Computed values

Task: estimate the HSE06 result for Zn4TeSSe2 [P2221] (2/2 superlattice).
Answer: average distance d_avg from Te to the 4 nearest atoms 2.603 Å

Q: What does HSE06 give for MgZn3Hg2Te2Se4 [Cm]?
A: The average distance d_avg from Te to the 4 nearest atoms is 2.719 Å.

Q: What does HSE06 give for Pt2Ge2TeSe [P21] (4 + 4 superlattice)?
A: The average distance d_avg from Te to the 4 nearest atoms is 2.635 Å and the average distance d_avg from Se to the 4 nearest atoms is 2.568 Å.